First-principles data

Ca1 O3 Sn1 (R-3) | HSE06+BSE | 589 nm refractive index with excitonic contributions included 2.011
Al1 Ga1 Mg1 O4 (Imma) | G0W0+BSE | 589 nm refractive index with excitonic contributions included 1.809
H6 Li2 O3 S1 (Amm2) | HSE06+BSE | 589 nm refractive index with excitonic contributions included 1.925
Al1 N1 (Fm-3m) | HSE06+BSE | 589 nm refractive index with excitonic contributions included 2.228; vs measured: Al1 N1 (phase not stated): refractive index = 2.2 (visible light)
Br3 Li2 Rb1 (Immm) | HSE06+BSE | 589 nm refractive index with excitonic contributions included 1.889
Ba3 O9 Y4 (R3) | HSE06+BSE | 589 nm refractive index with excitonic contributions included 2.086
Cu3Sc2InO6 (C2/m) | HSE06+BSE | 589 nm refractive index with excitonic contributions included 2.416
delafossite ScCuO2 (R-3m) | HSE06+BSE | 589 nm refractive index with excitonic contributions included 2.439